Computed values

## amorphous Al2O3, one triplet O2 molecule
r2SCAN+rVV10 results
remark: not checked against measurements; a learned potential made the glass; the search can miss sites where the gas takes an electron or reacts; for the intact gas, which may also react with the glass; in some cells the gas reacts beyond the saddle, or the gas is partly an ion, which semilocal DFT favours, or some of the gas's spin passes to the glass, or a lower path may be missing, or what the saddle joins is unconfirmed, or the barrier is only a lower bound for its path, or the top is approximate, as no saddle converged, or the gas only turns or shifts at the saddle
median E_a for permeation (highest transition state on the easiest route through the glass vs. the free gas, n = 5 cells): 4.39 eV
ZPE-corrected permeation barrier (highest point on the lowest-barrier path through the glass, relative to the free gas, median of 5 cells): 4.44 eV
median diffusion barrier over 5 cells (highest point on the lowest-barrier path through the glass, relative to the lowest-energy site): 3.91 eV
ZPE-corrected E_a for diffusion (energy maximum on the lowest-barrier route through the amorphous solid, relative to the deepest site, median of 5 cells): 3.92 eV